First-principles data

Compound, Case, Theory, Remark, Energy of the overall reaction per atom removed [eV]
CaF2(111) surface, "reaction Ca* + 2 F* + 2 HBr(g) → Ca vacancy + CaBr2(g) + 2 HF(g) at a top Ca atom (originally bonded to 7 F), surface unit cell of 1.52 nm²", RPBE//r2SCAN+rVV10, r2SCAN+rVV10 missed its lab check on which materials etch, 4.23